First-principles data

InNb₂C MAX phase, V_C× center, simulation box of 32 atoms | PBEsol | average outward displacement of the defect's nearest neighbors: -0.025 angstrom | maximum displacement of a host atom from its unrelaxed position: 0.043 angstrom
AgDySb₂ (100) (P4/nmm), 4.3 Å thin film | PBEsol | net magnetization: 1.1 μB per atom
SnGe₅Te₆ (Cm), In_Ge center (site 4 of 5), 1 in every 15 substituted | PBEsol | substitution energy E_sub: -0.1 eV
Bi₃NaO₄Br₂ (110) (Amm2), 7.8 Å thin film | HSE06 | electron affinity χ: 2.7 eV
InRhFeHf (F4̄3m), Hf_In× center, simulation box of 32 atoms | HSEsol | electronic DOS in a window of about ±0.4 eV centered on the Fermi energy: 0.466 states/eV per atom
CoRuLaB₂ (I4̄m2), B_Ru× center, simulation box of 25 atoms | r2SCAN | average outward displacement of the defect's nearest neighbors: -0.162 angstrom | maximum displacement of a host atom from its unrelaxed position: 0.163 angstrom
Heusler GaMnCo₂ (Fm3̄m), Zn_Mn center, 1 in every 8 substituted | r2SCAN | electronic DOS in a window of about ±0.4 eV centered on the Fermi energy: 0.674 states/eV per atom | DOS spin polarization near E_F: -16.89 % | net magnetic moment of the simulation cell (spin only): 38.03 μ_B | highest spin moment of any atom: 3.220 μ_B
PuTe₂ (001) (P4/nmm), 8.7 Å thin film | HSE06 (remark: doubtful: it includes the strain energy of another functional's geometry) | γ_surf: 0.3 J m⁻²
Ta₃TiMg₃N₈ (R3̄m), Mgᵢ× center, 30-atom supercell, elemental reference states | PET-OMat-S (machine-learned potential) | formation enthalpy: -2.4 eV
Cu₃Ni₄Co (112̄0) (P3m1), 6.2 Å thin film | SOGGA | net magnetization: 0.5 μB per atom
W₃Ta₂S₁₀ (P1), Se_S center (site 10 of 10), 1 in every 20 substituted | HSE06+D3(BJ) | electronic DOS in a window of about ±0.4 eV centered on the Fermi energy: 0.224 states/eV per atom
Cd₆K₃Rb₃AsP₅ (P31m) | HLE17 | direction-averaged hole mass m_h (harmonic mean): 0.142 m₀
ordered In₀.₇₅Ga₀.₂₅P (I2₁2₁2₁), V_P× center (next to 2 Ga and 2 In), 32-atom supercell, elemental reference states | PET-OMat-S (machine-learned potential) | formation enthalpy: 2.2 eV
Zn₅MnHf₆ (Immm) | PBEsol | average volume per atom: 17 A^3/atom
W₂Ta₅ (R3̄m), V_W× center, simulation box of 28 atoms | r2SCAN | average outward displacement of the defect's nearest neighbors: -0.084 angstrom | maximum displacement of a host atom from its unrelaxed position: 0.178 angstrom
MoNb₂Se₄Te₂ (P3m1), Ta_Nb center (site 2 of 2), 25% Ta doping | LDA | electronic DOS in a window of about ±0.4 eV centered on the Fermi energy: 0.661 states/eV per atom
Si₃C (P6̄m2) | N12 (remark: doubtful) | electronic DOS in a window of about ±0.2 eV centered on the Fermi energy: 0.117 states/eV per atom
Ga₄YMg₂ (100) (C2/c), 8.1 Å thin film | HSE06 | electronic DOS in a window of about ±0.2 eV centered on the Fermi energy: 0.458 states/eV per atom
TiVLiSe₄ (010) (Cm), 5.2 Å thin film | PBEsol | electronic DOS in a window of about ±0.2 eV centered on the Fermi energy: 0.268 states/eV per atom | DOS spin polarization near E_F: 52.95 % | highest spin moment of any atom: 1.379 μ_B
AlNiLa (P2₁/c), Sn_Al center, 1 in every 8 substituted | HSE06 | electronic DOS in a window of about ±0.4 eV centered on the Fermi energy: 0.417 states/eV per atom
TaNb2Mo2Si10 (Fmmm), (001) surface, 11.4 Å film | r2SCAN | average nearest-neighbour interatomic distance: 2.592 angstrom | film thickness (nucleus to nucleus): 9.162 angstrom | shortest nearest-neighbor distance: 2.571 angstrom
Nb2MoW3Cr2N4 (I4mm) | PBEsol | formation enthalpy: -0.6 eV atom⁻¹
Ga₃Pd₄Ca₂Si (P4̄m2), Pt_Pd center (site 1 of 3), 12.5% Pt doping | LDA | electronic DOS in a window of about ±0.4 eV centered on the Fermi energy: 0.460 states/eV per atom
Sn₂Pb₄S₂Te₃Se (Cm) | r2SCAN (remark: doubtful: it includes the strain energy of another functional's geometry) | formation enthalpy: -0.5 eV atom⁻¹